Simulation summary

Formula, System, Method, Remark, Result
a-InGaZnO4, "H atom (neighbours Zn at 1.80 Å (which has 4 O); nearest O at 2.31 and 2.42 Å) with the most spin in its sphere at interstitial H (charge 0; as H on metal; nearest metals Zn at 1.8 Å, Ga at 2.5 Å, Ga at 2.6 Å, Ga at 2.8 Å and Zn at 2.9 Å)", HSE06 on r²SCAN geometries, a learned potential made the glass; the structure isn't a minimum in HSE06; this form is never the stable one in HSE06, net s spin on the atom (in its PAW sphere) 0.295 electrons
amorphous Ga-Zn-O with Ga:Zn = 1:1, "O atom (neighbours Ga at 1.91 Å (which has 4 O), Ga at 1.93 Å (4 O), Zn at 2.07 Å (4 O), Zn at 2.24 Å (4 O); 2.84 Å from the defect) at an O vacancy (charge +1; the missing O was bonded to 1 Ga and 3 Zn; nearest metals Zn at 1.6 Å, Zn at 1.7 Å, Zn at 2.4 Å, Ga at 3.1 Å and Ga at 3.3 Å)", LAK on r²SCAN geometries, a learned potential made the glass; this form is never the stable one in HSE06, net s spin on the atom (in its PAW sphere) 0.004 electrons; net p spin on the atom (in its PAW sphere) 0.032 electrons
a-In2O3, "O atom (neighbours In at 2.12 Å (which has 5 O), In at 2.22 Å (5 O), In at 2.24 Å (5 O), In at 2.50 Å (6 O); 3.56 Å from the defect) at an O vacancy holding one H (charge 0; as H on metal; the missing O was bonded to 3 In; nearest metals In at 2.1 Å, In at 2.5 Å, In at 2.5 Å, In at 3.3 Å and In at 3.6 Å)", LAK on r²SCAN geometries, a learned potential made the glass; it may ionize in a larger cell; this form is never the stable one in HSE06, net s spin on the atom (in its PAW sphere) 0.005 electrons; net p spin on the atom (in its PAW sphere) 0.053 electrons
amorphous In-Ga-O with In:Ga = 1:1, "In atom (neighbours O at 2.05, 2.14, 2.39 and 2.49 Å; nearest metal Ga at 3.24 Å; 2.65 Å from the defect) with the most spin in its sphere at an O vacancy holding one H (charge 0; as H on metal; the missing O was bonded to 2 In and 1 Ga; nearest metals Ga at 1.8 Å, In at 2.3 Å, In at 2.6 Å, In at 3.7 Å and In at 3.7 Å)", HSE06 on r²SCAN geometries, a learned potential made the glass; it may ionize in a larger cell; this form is never the stable one in HSE06, net s spin on the atom (in its PAW sphere) 0.268 electrons; net p spin on the atom (in its PAW sphere) 0.060 electrons; net d spin on the atom (in its PAW sphere) 0.001 electrons
amorphous In-Zn-O with In:Zn = 1:3, "O atom (neighbours Zn at 1.94 Å (which has 3 O), Zn at 2.06 Å (4 O), In at 2.11 Å (5 O), In at 2.22 Å (5 O); 2.9 Å from the defect) at an O vacancy (charge +1; the missing O was bonded to 1 In and 3 Zn; nearest metals Zn at 1.9 Å, Zn at 2.0 Å, Zn at 2.4 Å, In at 2.6 Å and Zn at 3.1 Å)", HSE06 on r²SCAN geometries, a learned potential made the glass; it may ionize in a larger cell; this form is never the stable one in HSE06, net s spin on the atom (in its PAW sphere) 0.006 electrons; net p spin on the atom (in its PAW sphere) 0.027 electrons
a-Ga2O3, "O atom (neighbours Ga at 1.81 Å (which has 4 O), Ga at 1.85 Å (4 O), Ga at 2.01 Å (4 O); 2.73 Å from the defect) at an O vacancy (charge +1; the missing O was bonded to 3 Ga; nearest metals Ga at 1.7 Å, Ga at 1.9 Å, Ga at 2.5 Å, Ga at 3.0 Å and Ga at 3.5 Å)", r2SCAN, a learned potential made the glass; this form is never the stable one in HSE06, net s spin on the atom (in its PAW sphere) 0.004 electrons; net p spin on the atom (in its PAW sphere) 0.054 electrons
amorphous Ga-Zn-O with Ga:Zn = 1:5, "Zn atom (neighbours O at 1.93, 1.98, 1.98 and 1.99 Å; nearest metal Zn at 2.89 Å; 4.16 Å from the defect) at interstitial H (charge 0; as H on metal; nearest metals Zn at 1.7 Å, Zn at 1.8 Å, Zn at 3.1 Å, Zn at 3.3 Å and Ga at 3.3 Å)", HSE06 on r²SCAN geometries, a learned potential made the glass; the structure isn't a minimum in HSE06; this form is never the stable one in HSE06, net s spin on the atom (in its PAW sphere) -0.004 electrons; net p spin on the atom (in its PAW sphere) 0.002 electrons; net d spin on the atom (in its PAW sphere) 0.012 electrons
amorphous In-Ga-O with In:Ga = 1:5, "In atom (neighbours O at 2.10, 2.11, 2.17, 2.18, 2.23 and 2.64 Å; nearest metal In at 3.24 Å; 3.74 Å from the defect) at an O vacancy holding one H (charge 0; as H on metal; the missing O was bonded to 1 In and 2 Ga; nearest metals Ga at 1.8 Å, Ga at 2.0 Å, In at 2.1 Å, Ga at 3.6 Å and Ga at 3.6 Å)", LAK on r²SCAN geometries, a learned potential made the glass; it may ionize in a larger cell; this form is never the stable one in HSE06, net s spin on the atom (in its PAW sphere) 0.004 electrons; net p spin on the atom (in its PAW sphere) 0.002 electrons; net d spin on the atom (in its PAW sphere) 0.000 electrons
amorphous 1:2:1 indium-gallium-zinc oxide, "O atom (neighbours Ga at 1.94 Å (which has 5 O), Ga at 1.97 Å (3 O), Zn at 1.99 Å (4 O), Zn at 2.15 Å (5 O); 2.97 Å from the defect) at an O vacancy (charge +1; the missing O was bonded to 1 In and 2 Ga; nearest metals Ga at 1.7 Å, In at 2.0 Å, Ga at 2.4 Å, Zn at 2.7 Å and Ga at 3.6 Å)", LAK on r²SCAN geometries, a learned potential made the glass; this form is never the stable one in HSE06, net s spin on the atom (in its PAW sphere) 0.004 electrons; net p spin on the atom (in its PAW sphere) 0.051 electrons
amorphous Ga-Zn-O with Ga:Zn = 5:1, "Zn atom (neighbours O at 1.92, 1.97, 2.03, 2.10 and 2.37 Å; nearest metal Zn at 3.00 Å; 4.25 Å from the defect) at an O vacancy holding two H (charge +1; as unbonded H and H on metal; the missing O was bonded to 3 Ga; nearest metals Ga at 1.7 Å, Ga at 2.1 Å, Ga at 2.5 Å, Ga at 3.0 Å and Ga at 3.4 Å)", LAK on r²SCAN geometries, a learned potential made the glass; this form is never the stable one in HSE06, net s spin on the atom (in its PAW sphere) 0.001 electrons; net p spin on the atom (in its PAW sphere) 0.001 electrons; net d spin on the atom (in its PAW sphere) 0.002 electrons
amorphous 1:1:4 indium-gallium-zinc oxide, "O atom (neighbours Zn at 1.90 Å (which has 3 O), Zn at 1.97 Å (4 O), Zn at 1.98 Å (4 O), Zn at 2.25 Å (5 O); 2.46 Å from the defect) at interstitial H (charge 0; as H on metal; nearest metals Zn at 1.7 Å, In at 2.0 Å, Zn at 2.7 Å, In at 2.8 Å and Zn at 3.2 Å)", r2SCAN, a learned potential made the glass; the structure isn't a minimum in HSE06; this form is never the stable one in HSE06, net s spin on the atom (in its PAW sphere) 0.003 electrons; net p spin on the atom (in its PAW sphere) 0.110 electrons
amorphous 1:1:2 indium-gallium-zinc oxide, "In atom (neighbours O at 2.01, 2.11, 2.20, 2.25 and 2.26 Å; nearest metal Zn at 2.96 Å; 2.32 Å from the defect) at an O vacancy (charge +1; the missing O was bonded to 1 In, 1 Ga and 2 Zn; nearest metals Zn at 1.7 Å, Zn at 2.0 Å, In at 2.3 Å, Ga at 2.9 Å and Ga at 3.7 Å)", LAK on r²SCAN geometries, a learned potential made the glass; this form is never the stable one in HSE06, net s spin on the atom (in its PAW sphere) 0.001 electrons; net p spin on the atom (in its PAW sphere) 0.007 electrons; net d spin on the atom (in its PAW sphere) 0.008 electrons
amorphous 1:3:6 indium-gallium-zinc oxide, "O atom (neighbours Zn at 1.89 Å (which has 2 O), Zn at 1.97 Å (4 O), Zn at 1.99 Å (4 O), Zn at 2.03 Å (4 O); 3.07 Å from the defect) at an O vacancy holding one H (charge 0; as H on metal; the missing O was bonded to 1 Ga and 3 Zn; nearest metals Zn at 1.8 Å, Ga at 1.9 Å, Zn at 2.2 Å, Zn at 2.7 Å and Zn at 3.5 Å)", r2SCAN, a learned potential made the glass; it may ionize in a larger cell; this form is never the stable one in HSE06, net s spin on the atom (in its PAW sphere) 0.006 electrons; net p spin on the atom (in its PAW sphere) 0.052 electrons
amorphous 4:1:1 indium-gallium-zinc oxide, "Ga atom (neighbours O at 1.89, 1.91, 1.93 and 2.05 Å; nearest metal Ga at 2.86 Å; 1.9 Å from the defect) with the most spin in its sphere at an O vacancy holding one H (charge 0; as H on metal; the missing O was bonded to 3 In and 1 Zn; nearest metals In at 1.9 Å, Ga at 1.9 Å, In at 2.5 Å, In at 3.0 Å and Zn at 3.0 Å)", LAK on r²SCAN geometries, a learned potential made the glass; the structure isn't a minimum in HSE06; it may ionize in a larger cell; this form is never the stable one in HSE06, net s spin on the atom (in its PAW sphere) 0.061 electrons; net p spin on the atom (in its PAW sphere) 0.080 electrons; net d spin on the atom (in its PAW sphere) 0.010 electrons
amorphous 2:1:2 indium-gallium-zinc oxide, "In atom (neighbours O at 2.07, 2.10, 2.14, 2.16 and 2.24 Å; nearest metal In at 3.28 Å; 3.49 Å from the defect) at an O vacancy (charge +1; the missing O was bonded to 2 In, 1 Ga and 1 Zn; nearest metals Zn at 1.9 Å, In at 2.2 Å, Ga at 2.4 Å, In at 2.6 Å and Zn at 3.1 Å)", LAK on r²SCAN geometries, a learned potential made the glass; it may ionize in a larger cell; this form is never the stable one in HSE06, net s spin on the atom (in its PAW sphere) 0.003 electrons; net p spin on the atom (in its PAW sphere) 0.000 electrons; net d spin on the atom (in its PAW sphere) 0.001 electrons
amorphous 1:4:1 indium-gallium-zinc oxide, "Zn atom (neighbours O at 1.91, 1.98, 1.99 and 2.00 Å; nearest metal In at 2.99 Å; 2.2 Å from the defect) at an O vacancy (charge +1; the missing O was bonded to 2 Ga and 1 Zn; nearest metals Ga at 1.8 Å, Ga at 1.9 Å, Zn at 2.2 Å, Zn at 3.6 Å and Zn at 3.7 Å)", r2SCAN, a learned potential made the glass; this form is never the stable one in HSE06, net s spin on the atom (in its PAW sphere) -0.002 electrons; net p spin on the atom (in its PAW sphere) -0.001 electrons; net d spin on the atom (in its PAW sphere) 0.009 electrons
amorphous 1:3:2 indium-gallium-zinc oxide, "O atom (neighbours Ga at 1.90 Å (which has 3 O), Ga at 1.91 Å (4 O), Ga at 1.97 Å (4 O); 2.18 Å from the defect) at an O vacancy (charge +1; the missing O was bonded to 3 Ga; nearest metals Ga at 1.9 Å, Ga at 1.9 Å, Ga at 2.1 Å, Ga at 3.5 Å and Ga at 3.6 Å)", HSE06 on r²SCAN geometries, a learned potential made the glass; this form is never the stable one in HSE06, net s spin on the atom (in its PAW sphere) 0.010 electrons; net p spin on the atom (in its PAW sphere) 0.045 electrons
amorphous 2:1:3 indium-gallium-zinc oxide, "O atom (neighbours Ga at 1.83 Å (which has 4 O), Zn at 1.95 Å (4 O), In at 2.10 Å (6 O); H at 2.20 Å; 2.2 Å from the defect) at interstitial H (charge 0; as H on metal; nearest metals Zn at 1.8 Å, Zn at 1.9 Å, Zn at 2.6 Å, Ga at 2.6 Å and Zn at 3.0 Å)", r2SCAN, a learned potential made the glass; the structure isn't a minimum in HSE06; this form is never the stable one in HSE06, net s spin on the atom (in its PAW sphere) 0.003 electrons; net p spin on the atom (in its PAW sphere) 0.090 electrons
amorphous In-Ga-O with In:Ga = 1:2, "O atom (neighbours Ga at 1.89 Å (which has 4 O), Ga at 1.95 Å (3 O), In at 2.16 Å (5 O), In at 2.28 Å (7 O); 3.01 Å from the defect) at an O vacancy holding one H (charge 0; as H on metal; the missing O was bonded to 2 Ga; nearest metals Ga at 1.6 Å, Ga at 1.9 Å, Ga at 2.6 Å, In at 3.2 Å and Ga at 3.5 Å)", LAK on r²SCAN geometries, a learned potential made the glass; it may ionize in a larger cell; this form is never the stable one in HSE06, net s spin on the atom (in its PAW sphere) 0.007 electrons; net p spin on the atom (in its PAW sphere) 0.033 electrons
amorphous In-Ga-Zn oxide (In:Ga:Zn = 3:2:1), "Ga atom (neighbours O at 1.82, 1.85 and 1.87 Å; nearest metal In at 3.01 Å; 1.54 Å from the defect) with the most spin in its sphere at an O vacancy (charge +1; the missing O was bonded to 3 In and 1 Ga; nearest metals Ga at 1.5 Å, In at 1.9 Å, In at 2.3 Å, In at 2.9 Å and Ga at 3.7 Å)", LAK on r²SCAN geometries, a learned potential made the glass; this form is never the stable one in HSE06, net s spin on the atom (in its PAW sphere) 0.049 electrons; net p spin on the atom (in its PAW sphere) 0.076 electrons; net d spin on the atom (in its PAW sphere) 0.013 electrons